1. tetragonal LiH₂N, under biaxial strain of -4.5% in the (110) plane, other dimensions fixed: r²SCAN lowest zone-centre optic mode frequency (negative when imaginary) 102.5 1/cm, mean clamped-ion dielectric constant 2.687, zero-frequency electronic refractive index (directional average) 1.639
2. zinc-blende GaP, -1% (110) biaxial strain: PET-OMAD-S (machine-learned potential) lowest zone-centre optic mode frequency (negative when imaginary) 351.6 1/cm
3. L12 Ni₃Mn: GGA-PBEsol lowest zone-centre optic mode frequency (negative when imaginary) 221.3 1/cm
4. In₂SrAs₂ (P6₃/mmc, No. 194), ε_[112̄0] = -3.6%, uniaxial: MACE-MPA-0 (machine-learned potential) lowest zone-centre optic mode frequency (negative when imaginary) 30.93 1/cm
5. HfSr₃F₁₀ (Pmmm, No. 47): GGA-PBE lowest zone-centre optic mode frequency (negative when imaginary) 32.02 1/cm
6. Sn₂S₂SeTe (P3m1, No. 156): LDA lowest zone-centre optic mode frequency (negative when imaginary) 26.48 1/cm
7. Mo6IrAu (Pm-3): PET-OMAD-S (machine-learned potential) lowest zone-centre optic mode frequency (negative when imaginary) 82.68 1/cm
8. CoMn₃La₄Si₄ (Pmm2, No. 25): MACE-MPA-0 (machine-learned potential) lowest zone-centre optic mode frequency (negative when imaginary) 66.48 1/cm
9. GaY₃Sc₂N₆ (P4mm, No. 99): SevenNet-0 (machine-learned potential) lowest zone-centre optic mode frequency (negative when imaginary) -193.4 1/cm
10. RuRhAl2 (P4/mmm): GGA-PBEsol lowest zone-centre optic mode frequency (negative when imaginary) 153.0 1/cm
11. Zr₃HfC₃N (R3m, No. 160): PET-OMAD-S (machine-learned potential) lowest zone-centre optic mode frequency (negative when imaginary) 111.2 1/cm
12. WO3 (P4/nmm), -0.8% biaxial strain in the (001) plane: WC lowest zone-centre optic mode frequency (negative when imaginary) -110.1 1/cm
13. MoWO₄ (P6̄m2, No. 187): r2SCAN+rVV10 lowest zone-centre optic mode frequency (negative when imaginary) 27.87 1/cm
14. 1T-HfS₂ (P3̄m1, No. 164), ε_[11̄00] = -1%, uniaxial: r2SCAN+D3(BJ)-ATM lowest zone-centre optic mode frequency (negative when imaginary) 156.3 1/cm, mean clamped-ion dielectric constant 7.468, zero-frequency electronic refractive index (directional average) 2.733; vs measured: unstrained HfS2 (CdI2 type, P-3m1): electronic permittivity = 6.2 (in the basal plane, 298 K, infrared reflectance); unstrained HfS2 (P-3m1): refractive index = 2.49
15. NiPtW₂ (Pmmm, No. 47), +0.5% (001) biaxial strain: PET-OMat-S (machine-learned potential) lowest zone-centre optic mode frequency (negative when imaginary) 72.90 1/cm
16. MoW₂NbSi₈ (P2/m, No. 10): PET-MAD-S 1.6 (machine-learned potential) lowest zone-centre optic mode frequency (negative when imaginary) 135.3 1/cm